Formula & Symmetry & System & Functional & Mean nearest-neighbour (NN) spacing [Å] & Slab thickness d between the centres of the outermost atoms [Å] & Shortest nearest-neighbor distance [Å] \\
\hline
UPtGe & Imm2 & (100) surface, 4.3 Å film & DFT (PBEsol) & 2.676 & 2.833 & 2.619 \\